PET-OMat-S (machine-learned potential) gives NiWAs2 in P63/mmc (on the lattice of NiWP2) an elastic constant C44 of 175.4 GPa, a Poisson's ratio (Hill average) of 0.348, a longitudinal speed of sound in a polycrystal of 6.003 km/s, a transverse speed of sound in a polycrystal of 2.895 km/s and an elastic Debye temperature of 405.4 K.
MACE-MPA-0 (machine-learned potential) predicts that Ru2Sc in Fd-3m, #227 has a shear modulus (Hill average) of 57.05 GPa, a Young's modulus (Hill average) of 156.4 GPa, an elastic constant C11 of 267.1 GPa, an elastic constant C12 of 168.3 GPa, an elastic constant C44 of 62.82 GPa and a Poisson's ratio (Hill average) of 0.370.